DFT results

A Ta atom (bonded to 5 I, and to O of the surface) of intact adsorbed TaI5 on α-cristobalite SiO$_{2}$(101) with 4.9 Q³ silanols/nm² (at a coverage of 0.61/nm²) was studied in r2SCAN+rVV10, where its smallest bonded Ta–I distance equals 2.63 Å, its maximum Ta–I bond length equals 2.80 Å, its Ta–O(surf) bond length equals 2.30 Å and its height h above the top non-H atom of the adsorbate-free slab equals 2.2 Å.